Simulation summary

The recoil ejection of SiF from the surface of Si(100)-(2×1), with one Cl on each dimer atom, then modified (Cl replaced by F: 5.1 per nm²) (kick along the outward normal to the group SiF as a whole, which has 3 Si-Si bonds to the surface and whose Si lies 1.93 Å below the highest atom, 1.18 nm² cell at 0 K) was studied in r2SCAN molecular dynamics (remark: this method missed its lab check on differences between elements' cohesive energies; the threshold for a recoil of one of its atoms alone could be quite different), where its threshold energy for recoil ejection equals 8.12 eV and its recoil threshold in units of the frozen-atom removal energy equals 1.29.